bare TaN(100) in the cubic structure following fluorine adsorption, 10.4 × 10¹⁴ cm⁻² F added, surface area of 0.77 nm² per cell
functional: rev-vdW-DF2//r²SCAN+rVV10
remark: r2SCAN+rVV10's magnetism here may be an artefact; the slab may be too thin; the starting surface has a lower form
work function: 7.10 eV
change in work function from the unmodified surface: 3.58 eV

Si, point defect Te<sub>Si</sub>, q = +2, n<sub>def</sub> = 1 × 10²⁰ cm⁻³, no scattering by free carriers
functional: HSE06 (partly with r²SCAN force constants) + T-matrix and Boltzmann transport
remark: the same calculation in r2SCAN missed its lab check on dopants that give free carriers
mean phonon-defect scattering rate (1 THz): 0.42 ns⁻¹
mean phonon-defect scattering rate (1.5 THz): 3.2 ns⁻¹
mean phonon-defect scattering rate (2 THz): 22 ns⁻¹
mean phonon-defect scattering rate (3 THz): 280 ns⁻¹
mean phonon-defect scattering rate (4 THz): 91 ns⁻¹
mean phonon-defect scattering rate (6 THz): 79 ns⁻¹

conversion of adsorbed MoO<sub>2</sub>Cl<sub>2</sub> and adsorbed hydrogen into adsorbed MoO<sub>2</sub>Cl and adsorbed HCl on Mo(111)
functional: rev-vdW-DF2
remark: this method missed its lab check; probably too high; only an estimate, as no saddle converged; a reactant or product has no intact minimum
activation barrier from the separately adsorbed reactants: 2.64 eV

low-density amorphous InGaZnO<sub>4</sub> (5.24 g/cm³), O atom (of a hydroxyl; neighbours Zn at 2.03 Å (which has 4 O), Zn at 2.08 Å (4 O), Zn at 2.10 Å (4 O); H at 0.966 Å; 0.97 Å from the defect) at interstitial H (charge +1; as a hydroxyl; nearest metals Zn at 2.7 Å, Zn at 2.7 Å, Zn at 2.7 Å, Zn at 3.5 Å and In at 3.8 Å)
functional: HSE06 ΔSCF on r²SCAN geometries
remark: a learned potential made the glass; without the cell's charged background, about 0.2 eV higher per unit of positive charge
core-level O 1s binding-energy shift (relative to its element's mean in the defect-free film): 1.89 eV

one Sr atom on free-standing pristine monolayer 1T-PtSe2
functional: rev-vdW-DF2 on r²SCAN+rVV10 geometries
remark: not checked against measurements; may not be converged
barrier to pass through the sheet from where it lands: 2.47 eV

amorphous HfO<sub>2</sub> with 6.7 OH/nm², reaction Hf(NMe2)4 → HfC8H24N4(H)* (in which the surface's O-H bond parts, with what it took from the surface in brackets; Hf(NMe2)4 = tetrakis(dimethylamido)hafnium) at a full inhibitor layer of benzenethiol (bound by PhSH + OH* → C6H5S* + H2O; 4.2 per nm²), 1.19 nm² supercell, gas pressure 10 Pa
functional: transition-state theory on rev-vdW-DF2//r²SCAN+rVV10
remark: not checked against measurements; a product has no bond to the surface, and might desorb; an unconfirmed saddle; one patch of a glass that a learned potential made; other bonds change too; the product can fall back, so it assumes a further step that takes 1 s; with estimated vibrations
log10 of the net rate per site in s⁻¹, ignoring competing reactions (150 °C): -28.4
log10 of the net rate per site in s⁻¹, ignoring competing reactions (250 °C): -24.0
log10 of the net rate per site in s⁻¹, ignoring competing reactions (350 °C): -21.9

Ta in Im-3m, Ge substituting for Ta at the (112) coherent twin boundary, with an in-plane translation away from the ideal structure
functional: r²SCAN
remark: not checked against measurements
segregation energy (on the site nearest the fault plane, negative if bound): -0.137 eV

oxygen vacancy in amorphous In–Ga–Zn–O (In:Ga:Zn = 1:4:1), number of atoms: 174, sample index: 8, Fermi level: CBM, reference: ½O<sub>2</sub>
functional: DD-PBE0
remark: a learned potential made the glass; not checked against measurements
lowest formation energy plus long-range migration barrier (charge +2): 5.27 eV

Langmuir–Hinshelwood step IrCl(CO)<sub>3</sub>* + Si(CH<sub>3</sub>)<sub>3</sub>* → Ir(CO)<sub>3</sub>* + SiCl(CH<sub>3</sub>)<sub>3</sub>* on Ir(111)
functional: harmonic transition-state theory on RPBE//rev-vdW-DF2
log10 of the forward rate constant in s⁻¹ (200 °C, per site at unit coverages): -0.6
log10 of the forward rate constant in s⁻¹ (300 °C, per site at unit coverages): 1.7
log10 of the forward rate constant in s⁻¹ (400 °C, per site at unit coverages): 3.4
log10 of the backward rate constant in s⁻¹ (300 °C, per site at unit coverages): -0.7

precursor complex in the gas-phase ligand metathesis of IrCl(CO)<sub>3</sub> with Al(CH<sub>3</sub>)<sub>3</sub> giving Ir(CH<sub>3</sub>)(CO)<sub>3</sub> and Al(CH<sub>3</sub>)<sub>2</sub>Cl, singlet state
functional: PW6B95-D3(BJ)//ωB97X-D3(BJ)
remark: not checked against measurements
enthalpy at 298 K relative to the separated reactants: -56.0 kJ/mol

12.5% Si-substituted polar orthorhombic HfO<sub>2</sub> (Pca21) with layer-by-layer dopant filling of adjacent cation planes normal to a, no applied stress or strain, modeled with a Hf<sub>28</sub>Si<sub>4</sub>O<sub>64</sub> cell
functional: r²SCAN+rVV10
mean Bader charge of Si: 3.29 e
mean Bader charge of Hf: 2.73 e
mean Bader charge of O: -1.40 e

Ge–Si bond cleavage in Ge(SiH<sub>3</sub>)(OH)<sub>2</sub>-SiH<sub>3</sub> (a cluster model of SiGe) by HF together with H<sub>3</sub>O⁺ in aqueous solution, 3 additional explicit water molecules, 1 M preassociated etchant, associative pathway
functional: r²SCAN-D4/SMD//B3LYP-D4
remark: this method missed its lab check
Gibbs energy of the reactant complex relative to the separated reactants (25 °C): 5.5 kJ/mol
Gibbs energy of the first transition state relative to the separated reactants (Ge-F forms and H transfer, 25 °C): 17.4 kJ/mol
Gibbs energy of the first intermediate relative to the separated reactants (adduct, 25 °C): 4.5 kJ/mol
Gibbs energy of the second intermediate relative to the separated reactants (with the bond broken and a new group on the center, 25 °C): 157.3 kJ/mol
Gibbs energy of the product complex relative to the separated reactants (25 °C): -22.4 kJ/mol